Simulation summary

1. Ga-doped wurtzite Al0.75Sc0.25N with Ga on 33.3% of cation sites, σ = 0, Al20Ga16Sc12N48 SQS (one configuration), homogeneous P reversal, wurtzite → h-BN-like → inverted wurtzite: r2SCAN+rVV10 (remark: this method missed its lab check; real films switch at far lower fields) intrinsic coercive field from max. dE/dP along the path, forward switching 23.2 MV/cm, intrinsic coercive field from the maximum slope of the switching path, backward 22.9 MV/cm
2. Pca2₁ HfO2 with 6.25% La on cation sites and 3.12% F on anion sites, zero stress, single Hf30La2O62F2 SQS, homogeneous polarization switching via the tetragonal phase: r2SCAN+rVV10 (remark: this method missed its lab check; the tetragonal structure is distorted; real films switch at far lower fields) intrinsic coercive field from max. dE/dP along the path, forward switching 15.8 MV/cm, intrinsic coercive field from the maximum slope of the switching path, backward 14.9 MV/cm